Ta2WVS8 (space group Imm2), at 1.5 GPa | rev-vdW-DF2 | cell volume per atom 18 Å^3/atom
Mg3CdHf4Au6 (space group Pm) | DFT-r2SCAN | cell volume per atom 20 Å^3/atom